DFT results

* (001) ordered Sn0.5Ge0.5O2 surface [C2/m, #12], film thickness 7.4 Å: DFT-LDA CBM depth below vacuum 5.91 eV
* (11-20) Ca4N2ClI surface [R-3m, #166], film thickness 5.5 Å: DFT-LDA (remark: doubtful: it includes the strain energy of another functional's geometry) surface energy γ 1.11 J m⁻²
* TiV3O8 [P1, #1]: r2SCAN-L D(E) averaged from about 0.4 eV below to about 0.4 eV above EF 0.301 states/eV per atom, spin polarization near the Fermi level 97.49 %, maximum atom-resolved spin moment 1.202 Bohr magnetons
* Fe5Ni [C2/m, #12]: PBEsol+SOC (remark: not the ground state) D(E) averaged from about 0.2 eV below to about 0.2 eV above EF 1.517 states/eV per atom, maximum atom-resolved spin moment 1.279 Bohr magnetons, magnitude of the largest atomic orbital magnetic moment 0.035 Bohr magnetons